{"compound": "La2Pt2SiGe3", "space_group": "Amm2", "system": "+3% uniaxial strain along [001], other dimensions held", "method": "DFT (r2SCAN)", "remark": "doubtful", "E_strained − E_unstrained [meV per atom]": 9.873}
{"compound": "SrCaMgPAs", "space_group": "Cmc21", "system": "+1.2% biaxial strain in the (100) plane", "method": "DFT (PBEsol)", "E_strained − E_unstrained [meV per atom]": 1.748, "⟨σ∥⟩ (tension positive) [GPa]": 0.964}
{"compound": "Pd-Ag compound Pd5Ag", "space_group": "C2/m", "system": "+2% biaxial (001) strain at constant perpendicular cell length", "method": "DFT (r2SCAN)", "remark": "doubtful", "E_strained − E_unstrained [meV per atom]": 13.58}
{"compound": "Pb2ZnO2Cl2", "space_group": "C2/m", "system": "-1.5% biaxial strain in the (001) plane", "method": "r2SCAN+rVV10", "E_strained − E_unstrained [meV per atom]": 3.478, "⟨σ∥⟩ (tension positive) [GPa]": -1.808}